Calculated properties

| Formula | Space group | Case | Theory | Electron band mass [m0] |
|---|---|---|---|---|
| Lu3La3Ga2O10 | Fmm2 | - | PBEsol | 1.21 |
| LaYAl2O6 | I-42m | -1.5% strain applied along the [001] axis | r2SCAN | 0.63 |